Formula  Case  Method  Remark  Result
gas-phase negative ion formation via e⁻ + TeF₄ → TeF₃⁻ + F  -  PBE0-D3(BJ)//ωB97X-D3(BJ)  not checked against measurements  thermodynamic threshold (T = 0 K) 1.30 eV
(210) surface of antipolar orthorhombic (Pbca) HfO2  long axis a, with water at a chemical potential of -1.5 eV from a free molecule's energy at 0 K, lowest termination found  r2SCAN+rVV10  not checked against measurements  surface energy 2.06 J/m²; water coverage 0 H2O per nm²
amorphous Ta2O5 with 4.7 OH per nm²  reaction C6H6N* + H2O → aniline + OH* at a full inhibitor layer of aniline (bound by aniline + OH* → C6H6N* + H2O; 3.9 per nm²), 1.27 nm² cell, gas at 10 Pa  transition-state theory on r2SCAN+rVV10  this method missed its lab check on layers' densities and losses; one patch of a glass that a learned potential made; the slab has a lower form  common logarithm of k_des in s⁻¹ for the volatile product at 250 °C 6.3; log10 of the probability of reaction per gas-surface collision at 250 °C -0.9
wurtzite ZnO with Cd on 25% of the cation sites  (0001) film at +2% biaxial strain, one quasi-random Zn36Cd12O48 cell, single domain  r2SCAN+rVV10  -  e33 (clamped-ion) -0.58 C/m²; internal-strain contribution to the piezoelectric constant e33 2.39 C/m²; elastic stiffness coefficient C33, clamped-ion contribution 253 GPa